With r²SCAN, we obtain for In_{Si}-N_{Si} in Si (silicon) (charge 0, C3v symmetry, atom: the defect's N, with 3 Si and 1 In as neighbours) a largest eigenvalue of the on-site force-constant matrix (all other atoms held fixed) of 13.5 eV/Å², an on-site force constant along the intermediate principal axis (all other atoms fixed) of 13.3 eV/Å² and an on-site force constant along the softest direction (all other atoms fixed) of 7.17 eV/Å².

With r²SCAN, we obtain for Si_{Hf}-Nᵢ in monoclinic hafnia (charge -1, at a 4-fold site of O, C1 symmetry, atom: the defect's N, with 1 O, 1 Si and 2 Hf as neighbours) a largest eigenvalue of the on-site force-constant matrix (all other atoms held fixed) of 30.0 eV/Å², an on-site force constant along the intermediate principal axis (all other atoms fixed) of 26.4 eV/Å² and an on-site force constant along the softest direction (all other atoms fixed) of 6.70 eV/Å².

Calculations on Al_{Ga}-Hᵢ in monoclinic InGaZnO₄ (IGZO) (space group P2/m, No. 10) (Ga and Zn ordered in rows, charge +1, C1 but nearly Cs symmetry, atom: the defect's H, with 1 O as neighbours) with r²SCAN yield a largest eigenvalue of the on-site force-constant matrix (all other atoms held fixed) of 47.2 eV/Å², an on-site force constant along the intermediate principal axis (all other atoms fixed) of 2.49 eV/Å², an on-site force constant along the softest direction (all other atoms fixed) of 1.61 eV/Å² and a ΔZPE (H − D, harmonic approximation) of 89 meV.

With r²SCAN, we obtain for C on O's site next to interstitial H in α-quartz SiO2 (space group P3221) (charge +1, C1 symmetry, atom: the defect's C, with 1 H and 2 Si as neighbours) a largest eigenvalue of the on-site force-constant matrix (all other atoms held fixed) of 42.7 eV/Å², an on-site force constant along the intermediate principal axis (all other atoms fixed) of 32.6 eV/Å² and an on-site force constant along the softest direction (all other atoms fixed) of 11.1 eV/Å².

With r²SCAN, we obtain for Hf_{Zr}-Hᵢ in monoclinic zirconium dioxide (space group P2₁/c, No. 14) (charge +1, C1 symmetry, atom: the defect's H, with 1 O and 1 Hf as neighbours) a largest eigenvalue of the on-site force-constant matrix (all other atoms held fixed) of 43.1 eV/Å², an on-site force constant along the intermediate principal axis (all other atoms fixed) of 3.02 eV/Å², an on-site force constant along the softest direction (all other atoms fixed) of 1.96 eV/Å² and a ΔZPE (H − D, harmonic approximation) of 89 meV.

With r²SCAN, we obtain for Mg_{Si}-Hᵢ in 4H-silicon carbide (4H polytype, charge 0, C1 but nearly Cs symmetry, atom: the defect's H, with 1 C and 1 Mg as neighbours) (remark: a nearby empty level may soften the modes too much) a largest eigenvalue of the on-site force-constant matrix (all other atoms held fixed) of 35.7 eV/Å², an on-site force constant along the intermediate principal axis (all other atoms fixed) of 4.40 eV/Å² and an on-site force constant along the softest direction (all other atoms fixed) of 1.58 eV/Å².

With r²SCAN, we obtain for N_{O}-N_{O} in sapphire (aluminum oxide) (charge +2, C1 symmetry, atom: the other of the defect's two N, with 1 N and 3 Al as neighbours) a largest eigenvalue of the on-site force-constant matrix (all other atoms held fixed) of 49.1 eV/Å², an on-site force constant along the intermediate principal axis (all other atoms fixed) of 16.2 eV/Å² and an on-site force constant along the softest direction (all other atoms fixed) of 11.1 eV/Å².

With r²SCAN, we obtain for interstitial C in beta-Si3N4 (space group P63/m) (charge +2, Cs symmetry, atom: the defect's C, with 2 N and 2 Si as neighbours) (remark: the structure may be metastable in r2SCAN) a largest eigenvalue of the on-site force-constant matrix (all other atoms held fixed) of 42.9 eV/Å², an on-site force constant along the intermediate principal axis (all other atoms fixed) of 35.2 eV/Å² and an on-site force constant along the softest direction (all other atoms fixed) of 12.6 eV/Å².

Calculations on Al_{Ga}-Hᵢ in beta-gallium(III) oxide (space group C2/m, No. 12) (charge +1, at a 6-fold site of Ga, Cs symmetry, atom: the defect's H, with 1 O as neighbours) with r²SCAN yield a largest eigenvalue of the on-site force-constant matrix (all other atoms held fixed) of 45.6 eV/Å², an on-site force constant along the intermediate principal axis (all other atoms fixed) of 3.69 eV/Å², an on-site force constant along the softest direction (all other atoms fixed) of 1.21 eV/Å² and a ΔZPE (H − D, harmonic approximation) of 89 meV.

Calculations on N on O's site next to a vacancy of O in HfZrO4 (space group Pc) (polar orthorhombic phase, Hf and Zr in alternate (001) planes, charge +3, at a 3-fold site of O, C1 symmetry, atom: the defect's N, with 1 O, 2 Hf and 1 Zr as neighbours) with r²SCAN yield a largest eigenvalue of the on-site force-constant matrix (all other atoms held fixed) of 25.4 eV/Å², an on-site force constant along the intermediate principal axis (all other atoms fixed) of 13.2 eV/Å² and an on-site force constant along the softest direction (all other atoms fixed) of 6.65 eV/Å².

Calculations on N_{Ge} in Ge (germanium) (at the measured lattice, charge -1, C3v symmetry, atom: the defect's N, with 3 Ge as neighbours) with r²SCAN (remark: may depend on the cell's size and k-points) yield a largest eigenvalue of the on-site force-constant matrix (all other atoms held fixed) of 15.0 eV/Å², an on-site force constant along the intermediate principal axis (all other atoms fixed) of 14.9 eV/Å² and an on-site force constant along the softest direction (all other atoms fixed) of 1.65 eV/Å².

Calculations on Zr_{La}-Oᵢ in hexagonal lanthana (charge -1, C3 but nearly C3v symmetry, atom: the defect's O, with 1 Zr, 6 O and 3 La as neighbours) with r²SCAN yield a largest eigenvalue of the on-site force-constant matrix (all other atoms held fixed) of 25.1 eV/Å², an on-site force constant along the intermediate principal axis (all other atoms fixed) of 4.83 eV/Å² and an on-site force constant along the softest direction (all other atoms fixed) of 4.77 eV/Å².

With r²SCAN, we obtain for Nᵢ in GaN (gallium nitride) (charge 0, Cs symmetry, atom: the defect's N, with 1 N and 2 Ga as neighbours) a largest eigenvalue of the on-site force-constant matrix (all other atoms held fixed) of 43.9 eV/Å², an on-site force constant along the intermediate principal axis (all other atoms fixed) of 23.5 eV/Å² and an on-site force constant along the softest direction (all other atoms fixed) of 6.80 eV/Å².